At the r2SCAN with hybrid band edges level, the GaN–Hf0.8Al0.2O1.16N0.5 interface (remark: a learned potential made the glass; this method failed a lab check: barrier for electrons) shows a CBO (Hf0.8Al0.2O1.16N0.5 relative to GaN) of 0.999 eV.
According to r2SCAN+rVV10 with HSE06 band edges, SrAl4O7(100)/HfSe3(001) has a band offset VBM(SrAl4O7) − VBM(HfSe3) of -0.84 eV and a band offset CBM(SrAl4O7) − CBM(HfSe3) of 3.92 eV.
According to r2SCAN+rVV10, SrN6(011) grown on NbFeSb(110) has a work of separation per unit area of 2.56 J/m2, a minimum atom–atom distance between film and substrate of 1.72 angstrom and an interfacial dipole shift of -0.09 eV.
At the r2SCAN level, SiO2(amorphous)/HfO2(largely crystalline) with a layer of 50% Mo–50% P mixed oxide (remark: a learned potential made the glass) shows an energy per cation relative to the crystalline oxide of -0.453 eV.
According to r2SCAN, a film of crystalline HfNbN2 on Al2O3, interfacial oxygen 2 nm⁻² (remark: a learned potential made the glass; this method failed its lab check) has an effective work function of 4.032 eV.
At the r2SCAN+rVV10 level, Ti3InN(111) grown on ZrSe2(0001) shows a minimum atom–atom distance between film and substrate of 2.48 angstrom and an interfacial dipole shift of -0.66 eV.
According to r2SCAN+rVV10 with HSE06 band edges, rhombohedral InSe(0001)/Bi2Se3(0001) has a band offset VBM(InSe) − VBM(Bi2Se3) of 0.13 eV.
According to r2SCAN+rVV10 with HSE06 band edges, ScSi(111) on hexagonal CdSe(11-20) (remark: this method failed a lab check: a barrier's change between two metals on one substrate) has a Schottky barrier Φn of -0.11 eV and a Schottky barrier Φp of 1.56 eV.
According to r2SCAN+rVV10, P63/mmc Zr3Al3C5(0001) on R-3m Bi2Te2Se(0001) (remark: this method failed a lab check: work of separation) has a work of separation per unit area of 1.21 J/m2.
According to HSE06+SOC, Ge0.375Si0.625/Sn0.03125Ge0.96875, (001) orientation, at the in-plane lattice constant of Ge has a band offset CBM(Ge0.96875Sn0.03125) − CBM(Si0.625Ge0.375) of 0.426 eV, a band offset VBM(Si0.625Ge0.375) − VBM(Ge0.96875Sn0.03125) of -0.414 eV, a calculated Eg(Si0.625Ge0.375) of 0.602 eV and a calculated Eg(Ge0.96875Sn0.03125) of 0.614 eV.
At the r2SCAN+rVV10 level, Ta3B2(100) grown on Nb2C(100) shows a work of separation per unit area of 5.18 J/m2, a minimum atom–atom distance between film and substrate of 2.17 angstrom and a contact potential difference Φ(Ta3B2) − Φ(Nb2C) of 0.09 eV.
At the r2SCAN+rVV10 with HSE06 band edges level, Ca2Ta2O7(100)/RbCl(100) shows a band offset VBM(Ca2Ta2O7) − VBM(RbCl) of 0.53 eV and a band offset CBM(Ca2Ta2O7) − CBM(RbCl) of -2.05 eV.